An O atom (bonded to 1 In and 2 Ga at 1.82 to 2.09 Å) in a-InGaZnO₄ cooled at a rate of 3 × 10¹² K/s (defect-free, quenched sample 4) was studied in r²SCAN (remark: such values missed their lab check; a learned potential made the glass), where its ¹⁷O quadrupolar coupling constant C_Q equals 5.75 MHz and its EFG tensor asymmetry equals 0.42.